Pd₂Sn (P6₃/mmc); GGA-PBE; average volume per atom: 17.2 Å³ per atom
RbBOF₂ (Cmc2₁); r²SCAN; total magnetic moment per atom: 0.00 μB per atom
Sc(N3)Cl2 (P-1); r2SCAN+rVV10; crystallographic density D_x: 2.34 g/cm³; ΔE vs. competing phases: 238 meV/atom; E_coh per atom: 4.69 eV atom⁻¹
Sr₃SnS₄ (R3m); an optimally tuned hybrid with spin-orbit coupling; calculated VBM–CBM gap: 1.71 eV
Ti₃InN (Pm3̄m); r²SCAN; total magnetic moment per atom: 0.00 μB per atom
calcite-type magnesium carbonate, temperature: 300; Boltzmann equation in PET-MAD (on a structure that the potential relaxed and DFT didn't); Tr(κ_L)/3 at room temperature (BTE, ML interatomic potential): 17.40 W/m·K; lattice thermal conductivity (LTC) along the highest-LTC direction, MLFF-based BTE, 300 K: 18.10 W/m·K; LTC in the most thermally resistive direction at room temperature from the phonon Boltzmann equation with MLIP force constants: 17 W/m·K; highest-to-lowest directional ratio of lattice thermal conductivity κ_l at room temperature obtained by solving the BTE with a machine learning potential (MLP): 1.06; average isotopically pure lattice thermal conductivity at room temperature (BTE, machine-learning potential): 17.80 W/m·K; phonon ⟨Γ/ω⟩ at room temperature (MLIP, BTE): 1.0 %; vs measured: thermal conductivity = 5.83 W/(m K) (magnesite, polycrystal, 298 K)
CsIClF (P2₁/m); r²SCAN; average volume per atom: 38.4 Å³ per atom
Sb₂O₂(SO₄) (C2); r2SCAN+D4; average volume per atom: 15.5 Å³ per atom
MgTi₂CdC (P3m1); GGA-PBEsol; line resistivity at 8 nm linewidth and 300 K (square cross-section): 22.0 μΩ cm
MoO3 (P63/m); r2SCAN+rVV10; total magnetic moment per atom: 0.00 μB per atom
InNbCl6 (P312); r2SCAN+rVV10 with independent particles and HSE06's gap, at long wavelengths; static birefringence Δn (IPA): 1.779; n(0) (IPA): 3.31
TaNbTe₄ (P2/m); r2SCAN+rVV10; average volume per atom: 27.3 Å³ per atom
NaLiIn₂ (F4̄3m); GGA-PBE; average volume per atom: 23.3 Å³ per atom
MnZrN₂ (P2/c); r²SCAN; rigidity modulus: 80.9 GPa; Young's modulus E: 212 GPa
SrLa4Ti4O15 (P3c1), (0001) surface; r²SCAN; E_surf: 0.97 J/m2
YIrSe₃ (Cmcm); r²SCAN; heat of formation: -1.21 eV atom⁻¹
Cu₅In₆ (P4/mmm); GGA-PBE; average volume per atom: 18.9 Å³ per atom
AcNiSn₂ (Cmcm); isotropic Eliashberg theory in PBEsol; superconducting transition temperature from isotropic Eliashberg theory: 0.0 K
cubic perovskite potassium magnesium hydride; r²SCAN; crystallographic density D_x: 1.73 g/cm³; ΔE vs. competing phases: -17 meV/atom; E_coh per atom: 2.27 eV atom⁻¹
LiBaPb₃ (I4mm); GGA-PBEsol; ρ(300 K): 31.9 μΩ cm
LiPd₄H₃ (Immm); r²SCAN; average volume per atom: 10.2 Å³ per atom
NaSnP (R3m); r2SCAN, of the electrons alone, at long wavelengths; birefringence Δn: 0.676; refraction index: 2.998
KNaBe₂F₆ (P1); r2SCAN+rVV10; average volume per atom: 13.9 Å³ per atom
Rb2BeSiO4 (F-43m); PBE0; total magnetic moment per atom: 0.00 μB per atom